Crystal & Symmetry & System & Method & Remark & Result \\
\hline
monoclinic Y$_2$Sc$_2$InN$_5$ & C2/m, No. 12 & - & DFT-LDA & - & calculated band gap 0.59 eV \\
orthorhombic MoAg & Cmmm, No. 65 & (001)-plane biaxial strain: +1.6%, cell clamped out of plane & DFT (PBEsol) & - & N(E) within ~0.2 eV of E$_F$ 0.691 states/eV per atom; mean Fermi velocity ⟨v$_F$⟩ 5.690 10⁵ m/s; strain energy 12.23 meV/atom; average in-plane normal stress (+ tensile, − compressive) 7.598 GPa \\
tetragonal MgCoTe$_2$ & P-4m2, No. 115 & - & revPBE & not the ground state; doubtful & mean atomic volume 31.9 Å³ per atom \\
monoclinic In$_3$GaAl$_2$N$_6$ & Cm, No. 8 & - & SCAN & - & calculated band gap 1.11 eV \\
Al$_6$Se$_5$S & - & nanosheet & DFT (PBEsol) & - & average nearest-neighbor distance ⟨d$_{NN}$⟩ 2.404 Å; vertical distance between the top and bottom atoms 4.975 Å; length of lattice vector a 6.392 Å; mean distance d$_{avg}$ of the 4 nearest atoms from the Al site 2.465 Å \\
B2 LiAg & - & - & r2SCAN meta-GGA & doubtful & mean Fermi velocity ⟨v$_F$⟩ 9.470 10⁵ m/s \\
tetragonal La$_2$Rh$_2$Li & P4/mbm, No. 127 & - & r2SCAN meta-GGA & - & mean atomic volume 23.1 Å³ per atom \\
monoclinic TaNbC$_2$ & Cm, No. 8 & -4.5% strain applied along the [100] axis & DFT (PBE) & - & calculated band gap 0.00 eV \\